Q: What does DFT-r2SCAN give for an O atom (bonded to 2 In, 1 Ga and 1 Zn; 2.93 Å from the defect) at an O vacancy holding one H (charge -1; as H on metal; the missing O was bonded to 2 In and 2 Zn; nearest metals Zn at 1.8 Å, In at 2.1 Å, Zn at 2.1 Å, In at 2.4 Å and Ga at 3.3 Å) in amorphous InGaZnO4 quenched at 270 K/ps (remark: not checked against measurements; a learned potential made the glass; it may ionize in a larger cell; metals trap two of the electrons, and in HSE06 such forms are almost never as stable as charge +1; without the cell's charged background, about 0.2 eV higher per unit of positive charge; with the core hole its sign may differ)?
A: The O 1s XPS binding energy shift (initial-state approximation) referenced to the mean of all O sites in the defect-free film is -0.04 eV and the change in the atom's initial-state O 1s binding energy on introducing the defect is 0.07 eV.